Computed values

Compound; Case; Theory; Remark; Co 2p3/2 core-electron binding energy (CEBE) from EF on a scale anchored to one measured line [eV]
clean Co(0001); "surface Co atom (bonded to H and 9 Co, and to Ge of the adsorbate; 0.1 Å above the adsorbate-free surface's top heavy atom; one of 3 alike) beside reacted GeH4 (split into GeH (on Co) and 3 × H (on Co)), areal coverage of 1.19 per square nanometer"; PBEsol ΔSCF on r²SCAN+rVV10 geometries; "its lab check passed, but had no case like this; its calibration, in a metal, may not carry over; other products may be lower; about the mean of a spin-split line"; 778.23